monoclinic BaSrPuN3 (C2/c, No. 15) / DFT-r2SCAN / Sr quadrupolar coupling constant CQ (absolute value): 62.9 MHz / highest NQR transition frequency for Sr: 10.5 MHz
rhombohedral LiBi2TaS6 (R3, No. 146) / DFT-r2SCAN / Ta quadrupolar coupling constant CQ (absolute value): 444 MHz / highest NQR transition frequency for Ta: 95.1 MHz
tetragonal Ni2CoGe (P4/mmm, No. 123) / DFT-r2SCAN / Co quadrupolar coupling constant CQ (absolute value): 61.4 MHz / highest NQR transition frequency for Co: 12.8 MHz / principal EFG component Vzz at the Ge site: -0.05 ×10²¹ V/m² / EFG asymmetry parameter η at the Ge site: 0.43 / Ge quadrupolar coupling constant CQ (absolute value): 0.224 MHz / highest NQR transition frequency for Ge: 0.037 MHz
KSc2F7 (Cmmm) / DFT-r2SCAN / Sc quadrupolar coupling constant CQ (absolute value): 4.00 MHz / highest NQR transition frequency for Sc: 0.850 MHz
tetragonal gallium niobate (I41md, No. 109) / DFT-r2SCAN / Nb quadrupolar coupling constant CQ (absolute value): 32.8 MHz / highest NQR transition frequency for Nb: 5.15 MHz
orthorhombic LaPtIn (Pnma, No. 62) / DFT-r2SCAN / In quadrupolar coupling constant CQ (absolute value): 137 MHz / highest NQR transition frequency for In: 21.6 MHz
tetragonal Ba2Mg4Sn3Sb (P-4m2, No. 115) / DFT-r2SCAN / Sb quadrupolar coupling constant CQ (absolute value): 298 MHz / highest NQR transition frequency for Sb: 89.4 MHz
MnPtZn2 (I4/mmm) / DFT-r2SCAN / Zn quadrupolar coupling constant CQ (absolute value): 9.17 MHz / highest NQR transition frequency for Zn: 2.73 MHz
tetragonal Ca2ZrPt3Ge4 (P-4m2, No. 115) / DFT-r2SCAN / Zr quadrupolar coupling constant CQ (absolute value): 10.4 MHz / highest NQR transition frequency for Zr: 3.13 MHz
tetragonal VCo5Ga2 (I4/mmm, No. 139) / DFT-r2SCAN / Ga quadrupolar coupling constant CQ (absolute value): 14.7 MHz / highest NQR transition frequency for Ga: 7.36 MHz
CaLaSi (Pnma) / DFT-r2SCAN / La quadrupolar coupling constant CQ (absolute value): 43.4 MHz / highest NQR transition frequency for La: 9.12 MHz / principal EFG component Vzz at the Si site: -0.77 ×10²¹ V/m² / EFG asymmetry parameter η at the Si site: 0.52
RbLiGe2Cl6 (C2/c) / r2SCAN+rVV10 / Li quadrupolar coupling constant CQ (absolute value): 0.045 MHz / highest NQR transition frequency for Li: 0.025 MHz / principal EFG component Vzz at the Ge site: -10.4 ×10²¹ V/m² / EFG asymmetry parameter η at the Ge site: 0.18 / Ge quadrupolar coupling constant CQ (absolute value): 49.1 MHz / highest NQR transition frequency for Ge: 8.15 MHz
LaZn3Ga4 (P4/mmm) / DFT-r2SCAN / Ga quadrupolar coupling constant CQ (absolute value): 19.6 MHz / highest NQR transition frequency for Ga: 9.82 MHz
tetragonal CsSb4F13 (I-4, No. 82) / DFT-r2SCAN / Sb quadrupolar coupling constant CQ (absolute value): 491 MHz / highest NQR transition frequency for Sb: 147 MHz
paralaurionite (lead hydroxychloride) / r2SCAN+rVV10 / Cl quadrupolar coupling constant CQ (absolute value): 7.54 MHz / highest NQR transition frequency for Cl: 4.03 MHz
monoclinic Sr6ZnTc2O12 (C2/m, No. 12) / DFT-r2SCAN / Tc quadrupolar coupling constant CQ (absolute value): 10.3 MHz / highest NQR transition frequency for Tc: 1.57 MHz